Simulation summary

formula  space group  theory  result
YAgIn  P-6m2  r2SCAN  maximum ρλ over the transport axes 20.3 ×10⁻¹⁶ Ω m²
K2O6Pt2Zn  C2/m, no. 12  r2SCAN  electron effective mass m* 1.90 m_0
Bi2SbSe4  C2/m  r2SCAN+rVV10  shear modulus 9.7 GPa; E 27.0 GPa; lateral contraction ratio ν 0.39; mass per unit volume 6.75 g/cm³; bulk modulus under hydrostatic loading 40.7 GPa; universal anisotropy 0.74
Co6Si4Y  P-6m2, no. 187  r2SCAN  largest magnetic moment from the spin density integrated over an atomic sphere 0.66 μ_B